Calculated properties

Within r2SCANh, chalcopyrite SnCdP2 (space group I-42d) is found to have a lattice constant a of 5.922 Å and a lattice constant c of 11.564 Å. In experiments on it, a = 5.901, c = 11.514 Å (chalcopyrite, 298 K).